According to r²SCAN, AlSiO₃ (P-31m) (under uniaxial strain of +2% in the [1-100] direction) (remark: doubtful) has a CBM effective mass of 1.22 m_e. At the r²SCAN level, KBe₂BO₃H₂ (R32) (constrained to the KBe₂BO₃F₂ lattice) shows a CBM effective mass of 0.73 m_e. At the rVV10 level, C₂₆H₁₇F₂NO₄ (P-1) (remark: doubtful) shows a CBM effective mass of 5.84 m_e. At the GGA-PBEsol level, Pb₂CaB₂Se₆ (C2/m) shows a CBM effective mass of 0.25 m_e. According to r²SCAN+rVV10, CTl4Cl6O (R3m) (remark: doubtful) has a CBM effective mass of 1.01 m_e. At the GGA-PBEsol level, thallium manganese fluoride (Pm-3m) ([001] axis strained by +2%, remaining dimensions unchanged) (remark: doubtful) shows a CBM effective mass of 0.48 m_e. According to GGA-PBEsol, In2AlBN4 (Amm2) has a CBM effective mass of 0.12 m_e. At the r²SCAN level, Pb₂SrCaTe₄ (P2/m) shows a CBM effective mass of 0.23 m_e. At the r²SCAN+rVV10 level, BTe (Fmm2) (remark: doubtful) shows a CBM effective mass of 0.36 m_e. At the HSE level, cubic calcium metasilicate perovskite (Pm-3m) ([001] axis strained by -4.5%, remaining dimensions unchanged) shows a CBM effective mass of 0.41 m_e. According to HSE, Rb₂Se₅ (C2/m) (constrained to the K₂Se₅ lattice) has a CBM effective mass of 0.57 m_e. According to GGA-PBEsol, Li₂SiTeO₆ (R3) has a CBM effective mass of 0.65 m_e. At the GGA-PBEsol level, CaPb₃Ge₂O₈ (C2) (under uniaxial strain of -1% in the [010] direction) shows a CBM effective mass of 1.27 m_e. At the r²SCAN level, MgAgAs-type TiPtGe ([110] axis strained by +1.5%, remaining dimensions unchanged) (remark: doubtful) shows a CBM effective mass of 0.58 m_e. According to r²SCAN+D3(BJ), MgCdS₂ (Amm2) has a CBM effective mass of 0.25 m_e. According to rev-vdW-DF2, fluorine (I4/m) has a CBM effective mass of 2.99 m_e. According to GGA-PBEsol, Ba₄BiI₅ (Immm) has a CBM effective mass of 0.39 m_e. At the SG4 level, Sr3CaHg4O8 (Pm) shows a CBM effective mass of 0.34 m_e. According to LDA, C7H3ClN2O2 (P-1) (at 3 GPa) (remark: doubtful) has a CBM effective mass of 5.53 m_e. At the r²SCAN+D3(BJ) level, C₁₃H₁₀N₄Te₅ (C2) (under biaxial strain of +1.5% in the (010) plane, other dimensions fixed) (remark: doubtful) shows a CBM effective mass of 5.65 m_e. According to r²SCAN+D3(BJ), GeH3Cl (Cmc21) has a CBM effective mass of 0.56 m_e. At the r²SCAN level, RbKZnSe (F-43m) (remark: doubtful) shows a CBM effective mass of 0.48 m_e. At the SCAN+rVV10 level, SrCdYTaO₆ (F-43m) shows a CBM effective mass of 0.82 m_e. At the r²SCAN level, CdMg7S6Se2 (P3m1) (+1% biaxial strain in the (0001) plane) shows a CBM effective mass of 0.30 m_e.